Calculated properties

Q: What does r2SCAN+U shifted to the HSE06 gap give for BaSr7Mn2Ti6O24 [Amm2]?
A: The refractive index n_a at 589 nm is 2.46, the refractive index along the b axis at 589 nm is 2.40 and the index of refraction for c-polarized light (589 nm) is 2.39.

Task: estimate the r2SCAN shifted to the HSE06 gap result for LaAgTa2O7 [I-4m2].
Answer: real part of the refractive index at 589 nm with the electric field perpendicular to c 2.03 and index of refraction for c-polarized light (589 nm) 2.15